* LaAu2AlSn (space group P4/nmm): DFT-r2SCAN ħω_p (intraband, unscreened) 4.78 eV, lowest principal unscreened plasma frequency 4.41 eV, position of the lowest plasmon resonance 12.22 eV, solar absorptance α_s (opaque) 43 %, T_vis of a 10 nm film 25 %, width of the photon-energy range with hyperbolic dispersion 0.00 eV
* Ba2MgRuO6 (space group Fm-3m), 99Ru Mössbauer spectrum: DFT-r2SCAN Ru Mössbauer isomer shift with respect to ruthenium metal 0.27 mm/s, quadrupole coupling eQV_zz at the Ru site 0.00 mm/s